Simulation summary

Within r²SCAN+rVV10, monoclinic P21/c Hf0.5Zr0.5O2 with 12.5% of the cation sites substituted by P and 3.12% left vacant for charge compensation (stress-free, one quasi-random Zr14Hf13P4O64 cell) is found to have an average Z*_Born(P) of 4.43 e, an average Z*_Born(Hf) of 5.10 e, an average Z*_Born(Zr) of 5.25 e and an average Z*_Born(O) of -2.46 e.